Calculated properties

F19O5V6 [P1] / r2SCAN+U+rVV10 / electron effective mass m* (in-plane) 6.3 mₑ / density of states effective mass for electrons 11 mₑ / CB effective density of states at 300 K 8.9e+20 cm⁻³ / gap to the next-higher conduction band in the same spin channel 0.03 eV / hole effective mass 14 mₑ / effective hole mass in the layer plane 9.3 mₑ
Ca2Al(OH)6I·2H2O [P1] / r2SCAN+rVV10 / electron effective mass m* (in-plane) 0.43 mₑ / density of states effective mass for electrons 0.47 mₑ / CB effective density of states at 300 K 8.2e+18 cm⁻³ / energy separation to the next conduction band 2.20 eV / hole effective mass 8.8 mₑ / effective hole mass in the layer plane 6.4 mₑ
BiErI6 [C2] / r2SCAN+rVV10 / electron effective mass m* (in-plane) 1.9 mₑ / density of states effective mass for electrons 2.6 mₑ / CB effective density of states at 300 K 1.1e+20 cm⁻³ / energy separation to the next conduction band 0.16 eV / hole effective mass 1.5 mₑ / effective hole mass in the layer plane 1.5 mₑ
Hf2Se3S3 [Pm] / r2SCAN+rVV10 / electron effective mass m* (in-plane) 0.35 mₑ / density of states effective mass for electrons 1.4 mₑ / CB effective density of states at 300 K 4.4e+19 cm⁻³ / energy separation to the next conduction band 0.36 eV / hole effective mass 0.50 mₑ / effective hole mass in the layer plane 0.35 mₑ
AtSSc [Pmmn] / r2SCAN+rVV10 / electron effective mass m* (in-plane) 1.3 mₑ / density of states effective mass for electrons 3.8 mₑ / CB effective density of states at 300 K 1.8e+20 cm⁻³ / energy separation to the next conduction band 0.00 eV / hole effective mass 0.39 mₑ / effective hole mass in the layer plane 0.30 mₑ
ClO2SbZn [P2_1/m] / r2SCAN+rVV10 / electron effective mass m* (in-plane) 0.64 mₑ / density of states effective mass for electrons 0.67 mₑ / CB effective density of states at 300 K 1.4e+19 cm⁻³ / energy separation to the next conduction band 0.87 eV / hole effective mass 1.1 mₑ / effective hole mass in the layer plane 0.86 mₑ
Cl6IrRh [C2] / r2SCAN+rVV10 / electron effective mass m* (in-plane) 5.0 mₑ / density of states effective mass for electrons 5.7 mₑ / CB effective density of states at 300 K 3.4e+20 cm⁻³ / energy separation to the next conduction band 0.10 eV / hole effective mass 2.9 mₑ / effective hole mass in the layer plane 2.6 mₑ
C10H10Cd2N4O10 [P21/c] / r2SCAN+rVV10 / electron effective mass m* (in-plane) 18 mₑ / density of states effective mass for electrons 18 mₑ / CB effective density of states at 300 K 1.9e+21 cm⁻³ / energy separation to the next conduction band 0.00 eV / hole effective mass 41 mₑ / effective hole mass in the layer plane 36 mₑ
MoAs2O7 [P21/c] / r2SCAN+U+rVV10 / electron effective mass m* (in-plane) 1.9 mₑ / density of states effective mass for electrons 4.7 mₑ / CB effective density of states at 300 K 2.6e+20 cm⁻³ / energy separation to the next conduction band 0.00 eV / hole effective mass 3.5 mₑ / effective hole mass in the layer plane 2.4 mₑ
Tl4PuS4 [C2/m] / r2SCAN+rVV10 / electron effective mass m* (in-plane) 5.2 mₑ / density of states effective mass for electrons 5.3 mₑ / CB effective density of states at 300 K 3.1e+20 cm⁻³ / gap to the next-higher conduction band in the same spin channel 0.04 eV / energy separation to the opposite-spin conduction band minimum 1.05 eV / hole effective mass 0.97 mₑ
YCuMnTe3 [Cmcm] / r2SCAN+rVV10 / electron effective mass m* (in-plane) 0.39 mₑ / density of states effective mass for electrons 1.3 mₑ / CB effective density of states at 300 K 3.8e+19 cm⁻³ / gap to the next-higher conduction band in the same spin channel 0.29 eV / hole effective mass 0.54 mₑ / effective hole mass in the layer plane 0.36 mₑ
La2Te5O13 [P-1] / r2SCAN+rVV10 / electron effective mass m* (in-plane) 2.3 mₑ / density of states effective mass for electrons 2.9 mₑ / CB effective density of states at 300 K 1.3e+20 cm⁻³ / energy separation to the next conduction band 0.14 eV / hole effective mass 3.5 mₑ / effective hole mass in the layer plane 3.4 mₑ
ClIPtTe [P2_1/m] / r2SCAN+rVV10 / electron effective mass m* (in-plane) 0.36 mₑ / density of states effective mass for electrons 0.89 mₑ / CB effective density of states at 300 K 2.1e+19 cm⁻³ / energy separation to the next conduction band 0.00 eV / hole effective mass 0.55 mₑ / effective hole mass in the layer plane 0.55 mₑ
Cl2N2Pb [C2/m] / r2SCAN+rVV10 / electron effective mass m* (in-plane) 0.46 mₑ / density of states effective mass for electrons 0.97 mₑ / CB effective density of states at 300 K 2.4e+19 cm⁻³ / energy separation to the next conduction band 1.69 eV / hole effective mass 2.6 mₑ / effective hole mass in the layer plane 1.8 mₑ
CuO3Se [C2/m] / r2SCAN+rVV10 / electron effective mass m* (in-plane) 5.0 mₑ / density of states effective mass for electrons 7.2 mₑ / CB effective density of states at 300 K 4.8e+20 cm⁻³ / gap to the next-higher conduction band in the same spin channel 0.07 eV / hole effective mass 6.6 mₑ / effective hole mass in the layer plane 4.8 mₑ
CaClHS [C2/m] / r2SCAN+rVV10 / electron effective mass m* (in-plane) 0.87 mₑ / density of states effective mass for electrons 1.9 mₑ / CB effective density of states at 300 K 6.7e+19 cm⁻³ / energy separation to the next conduction band 0.27 eV / hole effective mass 2.4 mₑ / effective hole mass in the layer plane 1.6 mₑ
BrOPa [C2/m] / r2SCAN+rVV10 / electron effective mass m* (in-plane) 2.4 mₑ / density of states effective mass for electrons 6.4 mₑ / CB effective density of states at 300 K 4.1e+20 cm⁻³ / gap to the next-higher conduction band in the same spin channel 0.02 eV / hole effective mass 13 mₑ / effective hole mass in the layer plane 9.0 mₑ
HfSnF6 [P2/c] / r2SCAN+rVV10 / electron effective mass m* (in-plane) 0.85 mₑ / density of states effective mass for electrons 2.5 mₑ / CB effective density of states at 300 K 9.8e+19 cm⁻³ / energy separation to the next conduction band 0.81 eV / hole effective mass 1.7 mₑ / effective hole mass in the layer plane 1.5 mₑ
AgBr6Np [C2/m] / r2SCAN+rVV10 / electron effective mass m* (in-plane) 6.7 mₑ / density of states effective mass for electrons 7.3 mₑ / CB effective density of states at 300 K 5e+20 cm⁻³ / gap to the next-higher conduction band in the same spin channel 0.91 eV / energy separation to the opposite-spin conduction band minimum 1.70 eV / hole effective mass 1.7 mₑ
NiC6N2H4Br2 [Pmc21] / r2SCAN+rVV10 / electron effective mass m* (in-plane) 2.9 mₑ / density of states effective mass for electrons 2.3 mₑ / CB effective density of states at 300 K 9e+19 cm⁻³ / gap to the next-higher conduction band in the same spin channel 0.00 eV / energy separation to the opposite-spin conduction band minimum 0.07 eV / hole effective mass 1.2 mₑ
Tl5InO4 [C2/m] / r2SCAN+rVV10 / electron effective mass m* (in-plane) 0.35 mₑ / density of states effective mass for electrons 0.43 mₑ / CB effective density of states at 300 K 7e+18 cm⁻³ / energy separation to the next conduction band 0.93 eV / hole effective mass 0.58 mₑ / effective hole mass in the layer plane 0.40 mₑ
AuCl4Li [C2/c] / r2SCAN+rVV10 / electron effective mass m* (in-plane) 1.3 mₑ / density of states effective mass for electrons 1.3 mₑ / CB effective density of states at 300 K 3.8e+19 cm⁻³ / energy separation to the next conduction band 0.42 eV / hole effective mass 2.0 mₑ / effective hole mass in the layer plane 1.5 mₑ
As2Ge [Pbam] / r2SCAN+rVV10 / electron effective mass m* (in-plane) 0.17 mₑ / density of states effective mass for electrons 0.34 mₑ / CB effective density of states at 300 K 5e+18 cm⁻³ / energy separation to the next conduction band 0.00 eV / hole effective mass 0.54 mₑ / effective hole mass in the layer plane 0.44 mₑ
PtGe2Te2S2 [C2/m] / r2SCAN+rVV10 / electron effective mass m* (in-plane) 0.17 mₑ / density of states effective mass for electrons 0.17 mₑ / CB effective density of states at 300 K 1.8e+18 cm⁻³ / energy separation to the next conduction band 1.32 eV / hole effective mass 0.51 mₑ / effective hole mass in the layer plane 0.67 mₑ
BrPoY [Pmmn] / r2SCAN+rVV10 / electron effective mass m* (in-plane) 0.63 mₑ / density of states effective mass for electrons 1.4 mₑ / CB effective density of states at 300 K 4.3e+19 cm⁻³ / energy separation to the next conduction band 0.00 eV / hole effective mass 0.42 mₑ / effective hole mass in the layer plane 0.28 mₑ
AgAsS3 [Pnma] / r2SCAN+rVV10 / electron effective mass m* (in-plane) 1.6 mₑ / density of states effective mass for electrons 4.0 mₑ / CB effective density of states at 300 K 2e+20 cm⁻³ / energy separation to the next conduction band 0.00 eV / hole effective mass 1.0 mₑ / effective hole mass in the layer plane 0.80 mₑ
C6H5N2NaO6 [C2] / r2SCAN+rVV10 / electron effective mass m* (in-plane) 13 mₑ / density of states effective mass for electrons 9.0 mₑ / CB effective density of states at 300 K 6.8e+20 cm⁻³ / energy separation to the next conduction band 0.09 eV / hole effective mass 3.5 mₑ / effective hole mass in the layer plane 2.4 mₑ
AlSe [C2/m] / r2SCAN+rVV10 / electron effective mass m* (in-plane) 0.42 mₑ / density of states effective mass for electrons 0.78 mₑ / CB effective density of states at 300 K 1.7e+19 cm⁻³ / energy separation to the next conduction band 1.02 eV / hole effective mass 0.48 mₑ / effective hole mass in the layer plane 0.38 mₑ
AtHfN [Pmmn] / r2SCAN+rVV10 / electron effective mass m* (in-plane) 0.28 mₑ / density of states effective mass for electrons 1.2 mₑ / CB effective density of states at 300 K 3.1e+19 cm⁻³ / energy separation to the next conduction band 1.45 eV / hole effective mass 0.33 mₑ / effective hole mass in the layer plane 0.24 mₑ
As2BaF8 [C2/m] / r2SCAN+rVV10 / electron effective mass m* (in-plane) 1.7 mₑ / density of states effective mass for electrons 3.2 mₑ / CB effective density of states at 300 K 1.4e+20 cm⁻³ / energy separation to the next conduction band 0.83 eV / hole effective mass 4.1 mₑ / effective hole mass in the layer plane 3.5 mₑ
InCmBr6 [C2] / r2SCAN+rVV10 / electron effective mass m* (in-plane) 0.86 mₑ / density of states effective mass for electrons 0.60 mₑ / CB effective density of states at 300 K 1.2e+19 cm⁻³ / gap to the next-higher conduction band in the same spin channel 0.44 eV / energy separation to the opposite-spin conduction band minimum 0.04 eV / hole effective mass 1.9 mₑ
chursinite (AsHg3O4) / r²SCAN / electron effective mass m* (in-plane) 0.23 mₑ / density of states effective mass for electrons 0.28 mₑ / CB effective density of states at 300 K 3.7e+18 cm⁻³ / energy separation to the next conduction band 1.37 eV / hole effective mass 0.71 mₑ / effective hole mass in the layer plane 1.1 mₑ